DFT results

crystal & space group & system & functional & result \\
\hline
Sr$_{4}$Sb$_{2}$O & #139 & on the lattice of Sr4As2O & PBE & mean distance to the nearest neighbour 2.743 Å; mean distance from the Sb site to its 9 nearest neighbours 3.390 Å \\
Cu$_{2}$SrO$_{2}$ & #141 & +3% biaxial strain in the (001) plane, other dimensions held & PBE & mean distance to the nearest neighbour 1.999 Å; shortest distance from Cu to its first shell of neighbours 1.876 Å; longest distance from Cu to its first shell of neighbours 1.876 Å \\
Cd3ZnSe4 & P3m1 & +1.5% shear strain between [11-20] and [1-100] & PBE & mean distance to the nearest neighbour 2.606 Å; shortest distance from Se to its first shell of neighbours 2.487 Å; longest distance from Se to its first shell of neighbours 2.686 Å \\
Sn$_{2}$Cu$_{3}$Ni$_{3}$ & #6 & +2% uniaxial strain along [100], other dimensions held & r2SCAN & mean distance to the nearest neighbour 2.585 Å; shortest distance from Cu to its first shell of neighbours 2.540 Å; longest distance from Cu to its first shell of neighbours 2.918 Å \\
NbSe$_{2}$ & - & nanosheet, -2.4% uniaxial strain in its plane, at right angles to a shortest lattice vector & PBEsol & mean distance to the nearest neighbour 2.568 Å; height between the outermost atoms 3.358 Å; shortest distance from Nb to its first shell of neighbours 2.568 Å; longest distance from Nb to its first shell of neighbours 2.587 Å; transverse strain in the plane 0.977 % \\
Ce2Pt2CdPb & Cm & +4.5% biaxial strain in the (001) plane, other dimensions held & PBE & mean distance to the nearest neighbour 2.870 Å; shortest distance from Ce to its first shell of neighbours 2.810 Å; longest distance from Ce to its first shell of neighbours 3.050 Å \\
SnS$_{2}$ & - & nanosheet, +0.8% uniaxial strain along a shortest lattice vector & PBE & mean distance to the nearest neighbour 2.593 Å; height between the outermost atoms 2.951 Å; shortest distance from S to its first shell of neighbours 2.593 Å; longest distance from S to its first shell of neighbours 2.605 Å; transverse strain in the plane -0.149 % \\
Hf$_{6}$S$_{10}$TeSe & - & nanosheet, +2% biaxial strain in its plane & PBE & mean distance to the nearest neighbour 2.586 Å; height between the outermost atoms 3.337 Å; shortest distance from Te to its first shell of neighbours 2.918 Å; longest distance from Te to its first shell of neighbours 2.932 Å \\
ordered Hf$_{0.25}$Zr$_{0.5}$Ti$_{0.25}$O$_{2}$ & #6 & +1% uniaxial strain along [001], other dimensions held & PBEsol & mean distance to the nearest neighbour 1.939 Å; shortest distance from O to its first shell of neighbours 1.806 Å; longest distance from O to its first shell of neighbours 2.177 Å \\
MgCdZn2O4 & P3m1 & +2.25% biaxial strain in the (11-20) plane, other dimensions held & PBE & mean distance to the nearest neighbour 2.043 Å; shortest distance from O to its first shell of neighbours 2.008 Å; longest distance from O to its first shell of neighbours 2.284 Å \\
NiCoRuSi$_{6}$ & #156 & +2% uniaxial strain along [1-100], other dimensions held & PBEsol & mean distance to the nearest neighbour 2.328 Å; shortest distance from Co to its first shell of neighbours 2.267 Å; longest distance from Co to its first shell of neighbours 2.376 Å \\
brannerite-type ZnV2O6 & C2/m & -3.6% uniaxial strain along [010], other dimensions held & r2SCAN & mean distance to the nearest neighbour 1.735 Å; shortest distance from V to its first shell of neighbours 1.674 Å; longest distance from V to its first shell of neighbours 1.807 Å \\
NbZr$_{2}$C$_{3}$ & #71 & on the lattice of Ta2NbC3 & PBE & mean distance to the nearest neighbour 2.223 Å; mean distance from the Zr site to its 6 nearest neighbours 2.253 Å \\
Ni$_{3}$Pt & #65 & +1.5% shear strain between [010] and [100] & PBE & mean distance to the nearest neighbour 2.566 Å; shortest distance from Pt to its first shell of neighbours 2.566 Å; longest distance from Pt to its first shell of neighbours 2.641 Å \\
magnesite (MgCO$_{3}$) & - & +3% biaxial strain in the (11-20) plane, other dimensions held & PBE & mean distance to the nearest neighbour 1.471 Å; shortest distance from Mg to its first shell of neighbours 2.148 Å; longest distance from Mg to its first shell of neighbours 2.208 Å \\
Cu4InGa3O8 & P-3m1 & +0.75% shear strain between [11-20] and [0001] & PBEsol & mean distance to the nearest neighbour 1.886 Å; shortest distance from O to its first shell of neighbours 1.830 Å; longest distance from O to its first shell of neighbours 2.017 Å \\
Ga2AlBN4 & Pm & on the lattice of In2AlBN4 & r2SCAN & mean distance to the nearest neighbour 1.839 Å; mean distance from the Ga site to its 4 nearest neighbours 2.048 Å \\
ReWO$_{6}$ & #123 & on the lattice of WMoO6 & PBEsol & mean distance to the nearest neighbour 1.892 Å; mean distance from the Re site to its 6 nearest neighbours 1.893 Å \\
Sn$_{3}$SSe$_{5}$ & #156 & on the lattice of Pt3SSe5 & PBE+D3(BJ) & mean distance to the nearest neighbour 2.621 Å; mean distance from the Sn site to its 6 nearest neighbours 2.627 Å \\
Mo$_{3}$Nb & #166 & on the lattice of WMo3 & PBEsol & mean distance to the nearest neighbour 2.717 Å; mean distance from the Nb site to its 8 nearest neighbours 2.717 Å \\
InAg3O2 & Cmce & -1.5% biaxial strain in the (100) plane, other dimensions held & PBEsol & mean distance to the nearest neighbour 2.070 Å; shortest distance from Ag to its first shell of neighbours 2.029 Å; longest distance from Ag to its first shell of neighbours 2.056 Å \\
TiAu & Pm-3m & on the lattice of TiFe & PBEsol & mean distance to the nearest neighbour 2.522 Å; mean distance from the Au site to its 8 nearest neighbours 2.522 Å \\
ordered PbS$_{0.5}$Se$_{0.5}$ & #129 & +2.25% shear strain between [100] and [001] & rVV10 & mean distance to the nearest neighbour 3.021 Å; longest distance from S to its first shell of neighbours 3.082 Å \\
NiCo$_{3}$Fe$_{2}$ & #156 & +3% biaxial strain in the (11-20) plane, other dimensions held & PBE & mean distance to the nearest neighbour 2.511 Å; shortest distance from Ni to its first shell of neighbours 2.511 Å; longest distance from Ni to its first shell of neighbours 2.589 Å \\